Computed values

Q: What does DFT-r2SCAN give for DyTlZn in P6_3/mmc?
A: The electronic density of states at the Fermi level N(EF) is 0.46 per eV per atom.

Task: estimate the DFT-r2SCAN result for Ga2Si2Y5 in Cmce.
Answer: optical reflectivity R at 450 nm 43 %, optical reflectivity R at 550 nm 46 %, optical reflectivity R at 633 nm 49 % and optical reflectivity R at 650 nm 48 %

Q: What does DFT-r2SCAN give for Ga2PdPt2Y in P-3m1?
A: The Y 4d electron count per atom (filled states) is 1.9, the mean energy of the filled yttrium 4d states measured from the Fermi level is -2.86 eV, the Pd 4d electron count per atom (filled states) is 9.3, the mean energy of the filled palladium 4d states measured from the Fermi level is -3.20 eV, the Pt 5d electron count per atom (filled states) is 9.0 and the mean energy of the filled platinum 5d states measured from the Fermi level is -3.67 eV.

Q: What does DFT-r2SCAN give for KTiTaO5 in Pnma?
A: The K 3p electron count per atom (filled states) is 6.0, the occupied K 3p band centre relative to the VBM is -11.22 eV, the Ti 3d electron count per atom (filled states) is 2.0, the occupied Ti 3d band centre relative to the VBM is -2.73 eV, the Ta 5d electron count per atom (filled states) is 2.4 and the occupied Ta 5d band centre relative to the VBM is -3.14 eV.

Task: estimate the r2SCAN+rVV10 result for SiTeTi in P4/nmm.
Answer: mean energy of the filled tellurium 5p states measured from the Fermi level -3.07 eV

Q: What does r2SCAN+rVV10 give for Sr2SnBi2 in Immm?
A: The ΔHf is -0.78 eV per atom.

Q: What does DFT-r2SCAN give for Ba2EuO4 in I4/mmm?
A: The Eu magnetic moment is 5.67 Bohr magnetons.

Task: estimate the r2SCAN+U+rVV10 result for I7Mn3Se in P3m1.
Answer: calculated band gap Eg of the nonmetallic spin channel 2.49 eV

Q: What does r2SCAN+rVV10 give for Li2P2Rb2S6 in C2/m?
A: The m*h,b is 0.64 m_e, the hole effective mass at 23° from [10−1] is 2.0 m_e and the hole effective mass at 7° from [101] is 4.9 m_e.

Q: What does r2SCAN+rVV10 give for C30H22Cl2CuN2O12 in P-1?
A: The N 2p electron count per atom (filled states) is 4.1, the occupied N 2p band centre relative to the VBM is -6.06 eV, the H 1s electron count per atom (filled states) is 0.6, the occupied H 1s band centre relative to the VBM is -6.00 eV, the Cu 3d electron count per atom (filled states) is 9.3 and the occupied Cu 3d band centre relative to the VBM is -1.91 eV.

Task: estimate the DFT-r2SCAN result for Co2Ga8Mn in Cmmm (remark: metallic, and in good metals electrons carry most of the heat).
Answer: Pugh's ratio B/G 1.69, longitudinal acoustic velocity 4.89 km/s, shear sound velocity 2.81 km/s, mean sound speed 3.12 km/s, Debye temperature θD 368 K and minimum lattice thermal conductivity 0.91 W/mK

Q: What does r2SCAN+U+rVV10 give for Mn2FeI6 in C2/m?
A: The ΔHf is -0.71 eV per atom.

Task: estimate the DFT-r2SCAN result for SrZnIrO5 in C2/c.
Answer: Zn–O nearest-neighbor distance 1.91 Å, Ir–O nearest-neighbor distance 1.92 Å and Sr–O nearest-neighbor distance 2.48 Å

Q: What does r2SCAN+rVV10 shifted to the HSE06 gap give for C3H5KN2O5 in Pnnm?
A: The direct absorption onset at α = 1 μm⁻¹ is 5.42 eV, the calculated absorption edge offset above Eg is 0.63 eV, the direct absorption onset at α = 10 μm⁻¹ is 5.67 eV, the α_dir(589 nm) is 0.00 per μm and the η_max of an ideal 0.5 μm thick solar cell (direct transitions only) is 0.0 %.

Q: What does DFT-r2SCAN give for ZrRuGa2 in P21/m?
A: The Zr 4d electron count per atom (filled states) is 2.9, the mean energy of the filled zirconium 4d states measured from the Fermi level is -2.53 eV, the Ru 4d electron count per atom (filled states) is 7.4, the mean energy of the filled ruthenium 4d states measured from the Fermi level is -2.49 eV, the Ga 4s electron count per atom (filled states) is 1.0 and the mean energy of the filled gallium 4s states measured from the Fermi level is -7.28 eV.

Q: What does r2SCAN+rVV10 shifted to the HSE06 gap give for BaLiNpTe3 in Cmcm?
A: The RI at 589 nm (along a) is 2.66, the refractive index n along [010] at λ = 589 nm is 2.77 and the index of refraction along c at a wavelength of 589 nm is 2.91.